Computed values

HSE06 predicts that AcTeBr [Pmmn] has a calculated minimum direct band gap of 3.00 eV.
r²SCAN predicts that K3Be2(N3)N2 [Aea2] has a volume per atom of 15 Å³ per atom.